Calculated properties

formula, space group, system, method, remark, defect formation energy [eV]
Zr2NiAsP, "P63/mmc, No. 194", "neutral P antisite on the As site (P_{As}), 30-atom cell, from the pure elements", HSE06, doubtful: it includes the strain energy of another functional's geometry, -0.6
PbSn2Te3, "Immm, No. 71", "neutral Pb vacancy (V_{Pb}), 30-atom cell, from the pure elements", r²SCAN, doubtful, 0.8
LiAg2NbSe4, "P-42m, No. 111", "neutral Se antisite on the Nb site (Se_{Nb}), 32-atom cell, from the pure elements", LDA, doubtful: it includes the strain energy of another functional's geometry, 5.2
Cd2HgSe3, Cm, "neutral Se interstitial, 30-atom cell, from the pure elements", PBEsol, doubtful: it relaxed to a cell whose proportions differ from the given one's by over 8%, 1.4